First-principles data

rev-vdW-DF2 gives the reaction Ru(cymene)(tmm)* → Ru(cyclo[C(CH(CH3)2)CHCHC(CH2)CHCH])(tmm)* + H* on Ru(0001) precovered with 7.5 NH per nm² (1.59 nm² cell, cymene: p-cymene, tmm: trimethylenemethane) (remark: this method missed its lab check on clean surfaces' barriers; the layer has a lower arrangement that the search missed; any barrier to entering the layer is left out) a transition-state level on the energy profile, with the gas-phase reactant as zero of -0.22 eV.
r²SCAN predicts that the F interstitial next to Sn substituting for Si in alpha-quartz SiO2 (ground-state configuration in each charge state) (remark: the supercell may bias an open shell's anisotropy; not checked against measurements) has a P_min (q = 0), lowest principal value of the elastic dipole tensor Pij (P > 0 for expansion) of 3.5 eV, an intermediate principal elastic dipole component, charge 0 (sign convention: positive = expansive) of 6.1 eV and an elastic dipole tensor, max. principal value (q = 0, > 0 for expansion) of 11.3 eV.
r2SCAN on HSE06 geometries predicts that the Ir interstitial in monoclinic HfO2 (charge +2, spin 1/2, about Ci symmetry, nucleus: Hf with 7 O at 2.02 to 2.29 Å, 4.73 Å from the atom with the most spin, mean of 2 alike) has a spin density integrated over the atom's Voronoi cell of 0.007 electrons.
ωB97X-D3(BJ) gives gaseous SbCl2(OSiMe3)⁺ (doublet, cation of: dichloro(trimethylsiloxo)antimony) a zero-point vibrational energy (ZPVE) of 3.158 eV.
GGA-PBEsol gives an adsorbed niobium cluster of 4 atoms on clean α-Al2O3(0001) (not reacted with the substrate) (remark: the same calculation in r2SCAN+rVV10 missed its lab check; the flat form isn't level) an E(heaped or upright) − E(flat-lying) of 0.86 eV.
r2SCAN+rVV10 predicts that a single Cu adatom on Al(111) with 0.25 ML Ti substituted into the top layer (remark: the adatom is metastable, as it's lower once it enters or rearranges the surface; the added element's arrangement is assumed) has a nearest-neighbour distance to Ti at the preferred adsorption site of 2.45 Å, a height above the topmost atom of the clean surface at the most stable adsorption site of 1.68 Å and an unsigned Hirshfeld spin moment of the adatom in its ground-state adsorption site of 0.00 μB.
DLPNO-CCSD(T)/CBS//B3LYP-D4 plus ωB97M-V/SMD solvation gives the aqueous reaction H3PO4 + Sc(OH)2(OScF2(H2O))(H2O) → ScF2(OP(O)(OH)2)(H2O) + Sc(OH)3(H2O) (in pure water, 1 M undissociated molecules, continuum solvation only) (remark: checked against only a few measurements) a Gibbs free energy of reaction at 25 °C of -10.8 kJ/mol.